Computed values

Ba2 Cd1 O6 Se1(111) surface (Fm3̄m) | DFT (r2SCAN) | specific surface energy 1.11 J/m2